We ran r2SCAN+rVV10 on a free-standing (111) film of 5 cation layers cut from polar orthorhombic (Pca21) ZrO2 (polar axis c, at -3% biaxial strain, with 1 × (OH⁻ added on the positive face and H⁺ added on the negative face) per 43 Å² cell) (remark: not checked against measurements) and found that its mean metal–OH distance for OH bonded to 2 metal atoms at the negative polar face is 2.22 Å and its average Bader charge of OH coordinated to 2 cations on the negatively polarized surface is -0.71 e. When an unsupported 6-cation-layer (101) slab cleaved from ferroelectric o-HfO2 (Pca21) (polar along c, each face carrying 3 H2O per 36 Å² cell, with 1 H⁺ fewer on the positive face and 1 more on the negative face) is calculated with r2SCAN+rVV10 (remark: not checked against measurements), the mean distance from OH to its 2 neighboring cations at the surface with positive polarization charge is 2.27 Å, the average net Bader charge of 2-fold cation-coordinated OH at the positive polar surface is -0.70 e, the mean distance from OH to its 3 neighboring cations at the surface with positive polarization charge is 2.28 Å, the average net Bader charge of 3-fold cation-coordinated OH at the positive polar surface is -0.69 e, the ⟨d(M–H2O)⟩ for H2O bound to 1 cation on the P+ face is 2.25 Å and the average QTAIM charge of H2O with 1 cation neighbor at the surface with positive polarization charge is 0.00 e. When a vacuum-separated Hf0.5Zr0.5O2 (110) slab containing 6 cation planes and constructed from the tetragonal structure (space group P42/nmc) (indices in the a, b, c = 3.6, 3.6, 5.2 Å setting, Hf/Zr alternating plane by plane, after adsorption of 1 NH3 per side per 26 Å² cell) is calculated with r2SCAN+rVV10 (remark: not checked against measurements; it may have no barrier to the lower form; only metastable), the mean d(M–OH) for surface OH bonded to 2 cations is 2.12 Å and the average q_Bader of surface OH bound to 2 cations is -0.67 e.